DFT results

GeSe in P6_3/mmc, #194, at a pressure of 2 GPa by N12 (remark: doubtful: it includes the strain energy of another functional's geometry) -> ΔH relative to the NaCl-type structure 67.43 meV/atom
NbMoN2 in R-3m, #166 by WC -> density of electronic states g(E) within roughly 0.2 eV on either side of the Fermi level 0.681 states/eV per atom, mean Fermi speed 5.230 10⁵ m/s